Pt(111) with adsorbed ZnF2; rev-vdW-DF2; zero-point energy change on adsorption 0 eV; net Bader charge on the adsorbate -0.20 e; work function change on adsorption (one adsorbate per 1.29 nm²) 0.79 eV; highest harmonic wavenumber of the adsorbate 605 cm-1